Calculated properties

compound; system; method; remark; result
formation of cyclo[CCHCHCHCHCH]* and OH* from C6H6* and O* on the (111) surface of molybdenum; -; RPBE//rev-vdW-DF2; not checked against measurements; reaction energy for separately adsorbed reactants and products 0.58 eV
CH2C(O)CHCO* dissociation to CHC(O)CHCO* + H* at the (10-11) surface of ruthenium; -; RPBE//rev-vdW-DF2; not checked against measurements; reaction energy for separately adsorbed reactants and products 0.16 eV
OH-terminated amorphous SiO2 (4.1 OH nm⁻²); "reaction Mo(cht)(CO)3 → Mo(cht)(CO)2* + CO (Mo(cht)(CO)3 = tricarbonyl(cycloheptatriene)molybdenum) at a full inhibitor layer of acetic acid (bound by AcOH + OH* → C2H3O2* + H2O; 3.4 per nm²), A = 1.45 nm² per cell"; HSE06-D3(BJ)//r2SCAN+rVV10; "not checked against measurements; a spectator ligand has slipped on or left its metal; one patch of a glass that a learned potential made; the slab has a lower form"; adsorbed-product state energy with respect to the isolated reactants 1.52 eV
cyclo[C(CCH3)CCHCHCH]* + * → cyclo[C(CCH2)CCHCHCH]* + H* on NiAl(110) (Al/Ni-terminated); -; RPBE//rev-vdW-DF2; not checked against measurements; reaction energy for separately adsorbed reactants and products 0.22 eV
amorphous Si3N4, surface groups: 4.3 NH2/nm² + 4.3 NH/nm²; "reaction N-H* + Hf(OtBu)4 → N-Hf(OtBu)3* + tBuOH (Hf(OtBu)4 = tetrakis(tert-butoxo)hafnium) at a full inhibitor layer of acetic acid (bound by AcOH + NH2* → C2H3O2* + NH3; 4.3 per nm²), A = 1.16 nm² per cell"; HSE06-D3(BJ)//r2SCAN+rVV10; "not checked against measurements; its edge-sharing tetrahedra may be unusually reactive; one patch of a glass that a learned potential made; the slab has a lower form"; reaction energy between isolated reactants and isolated products 1.23 eV
elementary step CH3OH* → CH3* + OH* on Ir(111) at an F precoverage of 13.6 nm⁻²; in-plane cell area 1.03 nm²; rev-vdW-DF2; not checked against measurements; reaction energy for separately adsorbed reactants and products 0.55 eV
cleavage of adsorbed SiI2 into adsorbed SiI and one I adatom on the Si-terminated (021) face of TiSi2 in the C49 structure (lattice constants ordered a < c < b); -; r2SCAN+rVV10//rev-vdW-DF2; "not checked against measurements; an adsorbate has partly split"; reaction energy for separately adsorbed reactants and products -1.04 eV
Rh(cyclo[CCHCHCHCH])(cod)* → Rh(cod)* + cyclo[CCHCHCHCH]* on Rh(111); cod: 1,5-cyclooctadiene; rev-vdW-DF2; this method puts whole depositions too far uphill; reaction energy for separately adsorbed reactants and products 0.57 eV